compound & space group & system & functional & remark & result \\
\hline
H|Si4|CH3 at +1% strain with 24.5×10¹² holes per cm² & - & - & r²SCAN & - & electric-field-induced change in Eg -47 meV \\
Tb2AlC2H & R-3m, rhombohedral & - & r²SCAN & - & volume 14.1 Å3/atom \\
MnBrCl & Pmm2, orthorhombic & bands: r2scan & constrained RPA (on r2SCAN's bands without spin) & - & U_cRPA (frontier d bands) 5.3 eV; constrained-RPA Hund's rule coupling in the frontier d manifold 0.48 eV; U/W (cRPA, frontier d bands) 2.51; energy cost of moving an electron between two ions divided by the hopping broadening of its orbitals 6.60 \\
SrBiO2Cl & Cmcm, orthorhombic & - & r2SCAN+rVV10 & - & D_calc 6.18 g/cm^3; E_compound − E_competing phases -56 meV/atom; atomization energy per atom 4.60 eV per atom \\
LiCdBO3 & P-6 & - & r²SCAN & - & total magnetic moment per atom 0.00 μB per atom \\
CeThN2 & R-3m & (10-14) surface & GGA-PBE & - & surface energy per unit area 1.03 J m-2 \\
TlCuRh2Se4 & R3m, rhombohedral & element: Cu, temperature: 600, vacancies: 0 & PET-MAD, by classical dynamics & an upper limit & log₁₀ Dtr of Cu in the defect-free crystal at 600 K (uMLIP-MD, value or upper bound) -6.04 cm²/s \\
LiCrSi2O6 pyroxene & C2/c, monoclinic & - & r2SCAN+U & - & formation energy per atom -2.85 eV per atom \\
KBaNiF7 & P21, monoclinic & - & r2SCAN+U & - & D_calc 3.54 g/cm^3; E_compound − E_competing phases 113 meV/atom \\
ScRu3Pd3P4 & P-6, hexagonal & - & r²SCAN & - & volume 14.3 Å3/atom \\
Ga-doped GeSi (42% Si, [Ga] = 10^19.9 cm⁻³) grown at 900 °C & - & - & VASP (PBEsol with hybrid band edges) & - & log10 p (cm^-3) 19.90; decimal logarithm of the solubility in atoms per cubic centimetre 20.33; thermodynamic supersaturation -0.231 eV \\
Co2Ni3RuP3 & Amm2, orthorhombic & - & r²SCAN & the magnetic order is undecided & total magnetic moment per atom 0.00 μB per atom \\